Simulation summary

Ge1 Pb3 Si10 [R3m] by DFT-PBEsol → density of states within about 0.4 eV of the Fermi energy 0.167 states/eV per atom
Au2 Sb1 Sn1 [P4/mmm] by DFT (LDA) (remark: doubtful: the k-mesh, or the interpolation on it, may be too coarse) → density of states within about 0.4 eV of the Fermi energy 0.443 states/eV per atom
Ga1 Rh1 Zr1 [Pnma] by DFT-HSE06 → density of states within about 0.4 eV of the Fermi energy 0.355 states/eV per atom, total energy with respect to the P-62m structure 39.13 meV per atom
Mn3 Ti1 V6 Zr2 [Immm], +1% strain along [001], no Poisson relaxation by BLYP → density of states within about 0.4 eV of the Fermi energy 1.091 states/eV per atom
Ag2 Ti1 V3 Zr6 [I4mm] by DFT-PBEsol (remark: doubtful) → density of states within about 0.4 eV of the Fermi energy 1.249 states/eV per atom, near-E_F spin polarization -2.43 %, highest spin magnetic moment among all atomic sites 1.283 μB
Cr1 N2 W1 [Cm], ε_biax = -1.5% in the (001) plane by DFT-r2SCAN → density of states within about 0.4 eV of the Fermi energy 0.354 states/eV per atom, highest spin magnetic moment among all atomic sites 2.831 μB
Ge1 O6 V2 [C2/m], without spin polarization by WC → density of states within about 0.4 eV of the Fermi energy 0.730 states/eV per atom
Ge4 Ir1 [P3121], ε_biax = -3% in the (0001) plane by DFT-HSE06 → density of states within about 0.4 eV of the Fermi energy 0.193 states/eV per atom, energy difference ΔE with respect to the unstrained lattice 25.65 meV per atom, average in-plane stress (σ_xx + σ_yy)/2 (tensile > 0) -8.197 GPa
N1 Pb1 Sc1 Ti1 [P-6m2] by r2SCAN+SOC → density of states within about 0.4 eV of the Fermi energy 0.539 states/eV per atom, energy relative to the P-3m1 ordering with 0% unlike pairs 15.57 meV per atom
tungsten(V) oxide (W2O5) [C2/c], -3% (001) biaxial strain, out-of-plane dimension fixed by r2SCAN+SOC → density of states within about 0.4 eV of the Fermi energy 0.363 states/eV per atom
O1 Pu1 [R-3m], +2.4% strain along [1-100], no Poisson relaxation by DFT-PBEsol (remark: doubtful) → density of states within about 0.4 eV of the Fermi energy 1.753 states/eV per atom, energy difference ΔE with respect to the unstrained lattice 7.418 meV per atom
In3 Pb1 Ru2 [Pmna] by DFT-r2SCAN → density of states within about 0.4 eV of the Fermi energy 0.548 states/eV per atom, total energy with respect to the Fmmm-ordered phase 2.581 meV per atom
Au1 Ni1 Pd1 Zn3 [I4/mmm], ε_biax = +0.75% in the (110) plane by HSEsol → density of states within about 0.4 eV of the Fermi energy 0.239 states/eV per atom
Y2 Zn17 [R-3m], +2.4% (0001) biaxial strain, out-of-plane dimension fixed by DFT (LDA) → density of states within about 0.4 eV of the Fermi energy 0.227 states/eV per atom, energy difference ΔE with respect to the unstrained lattice 14.65 meV per atom, average in-plane stress (σ_xx + σ_yy)/2 (tensile > 0) 6.663 GPa
Ag1 Co9 Cu2 [P-1], ε_biax = -1% in the (001) plane by DFT-PBEsol → density of states within about 0.4 eV of the Fermi energy 1.181 states/eV per atom, near-E_F spin polarization -72.03 %, highest spin magnetic moment among all atomic sites 1.715 μB, energy difference ΔE with respect to the unstrained lattice 1.932 meV per atom, average in-plane stress (σ_xx + σ_yy)/2 (tensile > 0) -2.876 GPa
Fe8 Mn1 Ni3 [Pmmm], under 7.5 GPa by DFT-PBEsol → density of states within about 0.4 eV of the Fermi energy 1.161 states/eV per atom, near-E_F spin polarization -26.89 %, highest spin magnetic moment among all atomic sites 2.772 μB
As1 Pt8 Sc2 [P4/mmm] by OFR2 → density of states within about 0.4 eV of the Fermi energy 0.399 states/eV per atom
Al1 In4 Mg2 Sn4 Zn1 [I222], ε_biax = -1% in the (010) plane by DFT-PBEsol → density of states within about 0.4 eV of the Fermi energy 0.370 states/eV per atom, average in-plane stress (σ_xx + σ_yy)/2 (tensile > 0) -0.983 GPa
Ag1 Au5 Hf4 Pd2 [I4mm], I4mm ordering, 10% unlike pairs by DFT-r2SCAN → density of states within about 0.4 eV of the Fermi energy 0.302 states/eV per atom, energy relative to the I4mm ordering with 40% unlike pairs 6.782 meV per atom
Pt4 S7 Se3 Ta1 [P3m1], shear strain of +4.5% between the [1-100] and [0001] directions by TM → density of states within about 0.4 eV of the Fermi energy 0.204 states/eV per atom
Co1 Fe1 Ge4 Y2 [C2], chemically ordered, C2 by DFT-HSE06 → density of states within about 0.4 eV of the Fermi energy 0.457 states/eV per atom
Cd5 Fe1 Zr6 [Immm], under 2 GPa by r2SCAN+SOC → density of states within about 0.4 eV of the Fermi energy 0.674 states/eV per atom
Bi1 Cr1 S2 [C2/m] by HSE12s → density of states within about 0.4 eV of the Fermi energy 0.115 states/eV per atom, highest spin magnetic moment among all atomic sites 3.010 μB
Ir6Al5Si [Cmmm] by TM → density of states within about 0.4 eV of the Fermi energy 0.472 states/eV per atom